{"formula": "Ca and Sn co-doped wurtzite AlN (25% and 25% of cation sites, respectively)", "case": "stress-free, one quasi-random Al24Ca12Sn12N48 cell, single domain", "xc": "r2SCAN+rVV10", "clamped-ion piezoelectric constant e33 [C/m²]": -0.46, "internal-strain part of the piezoelectric constant e33 [C/m²]": 2.09, "clamped-ion elastic constant C33 [GPa]": 339}
{"formula": "substitutional Cl on the O site in amorphous In-Ga-O (In:Ga = 1:5)", "case": "charge +1, as a chloride ion, with Cl bonded to Ga at 2.19 Å, Ga at 2.37 Å, Ga at 2.63 Å", "xc": "DFT-r2SCAN", "remark": "a learned potential made the glass", "highest harmonic wavenumber of the defect's atoms, with the host held [cm-1]": 354, "Bader charge of that Cl [e]": -0.59}
{"formula": "bare Mo(110)", "case": "band of the Mo-F stretch of F bonded to Mo and W (one mode per cell) at the reacting site before the step WF4* → WF3* + F* (earlier: WF6 dissociates at its bond to F, then the fragment gives F to the face), 1.1 nm² cell", "xc": "DFT-PBEsol", "remark": "not checked against measurements", "infrared intensity (per cell, field normal to the surface) [km/mol]": 1.9}
{"formula": "amorphous HfO2 on amorphous InGaZn4O7", "case": "O atom (bonded to 1 Ga at 1.95 Å, 1 Zn at 2.09 Å and 2 Hf at 2.24 to 2.27 Å; 2.8 Å from the defect's centre; 0.3 Å into the amorphous HfO2 from the interface) at a Zn vacancy with added H (charge +2; spin moment 1 μB; 2.5 Å into the amorphous InGaZn4O7 from the interface) in a stack", "xc": "HSE06 ΔSCF", "remark": "atoms' shifts narrowly missed their lab check; one small model of the interface; the mean of any spin-split line; includes a wider rearrangement of the stack; atoms move off their sites; the passivant doesn't stay bonded at the defect", "core-level O 1s binding-energy shift (relative to the same atom without the defect) [eV]": 0.74}